Within CHGNet 0.3.0 (machine-learned potential), Au2Co2TeO6 (C2/m) (ε_biax = +4.5% in the (010) plane) is found to have a strain-induced change in total energy of 20.61 meV per atom and a mean in-plane stress σ_∥ (positive = tensile) of 4.847 GPa.
Within PBEsol, Ti3Pt (Cmcm) (fixed Hf3Pt cell) is found to have a Θ_D (elastic) of 228.1 K.
Within PBEsol, Cd2PtO4 (Cmmm) is found to have a Voigt–Reuss–Hill shear modulus of 43.54 GPa, a polycrystalline Young's modulus (Hill) of 115.9 GPa, an isotropic Poisson ratio (VRH) of 0.331, a longitudinal sound speed in the polycrystalline material of 4.610 km s⁻¹ and an aggregate shear-wave velocity V_S of 2.317 km s⁻¹.
Within r2SCAN, Li3AcSb2 (P-3m1) is found to have a volume of 25 Å³/atom.